Calculated properties

With r²SCAN+SOC, we obtain for a vanadium-on-niobium substitution in A15 Nb₃In (1/24 substitution) a density of states within about 0.4 eV of the Fermi energy of 1.258 states/eV per atom.
With TM, we obtain for V₂Al₂B in Amm2 a density of states within about 0.4 eV of the Fermi energy of 0.610 states/eV per atom.
With rev-vdW-DF2, we obtain for a W(Hf) center in AlB2-type HfB₂ (1/8 substitution) a density of states within about 0.4 eV of the Fermi energy of 0.162 states/eV per atom.
With SOGGA, we obtain for a neutral Au-on-Al antisite (site 2 of 3) in La2Au3AgAl4 in P-4m2 (30-atom cell) a density of states within about 0.4 eV of the Fermi energy of 0.587 states/eV per atom.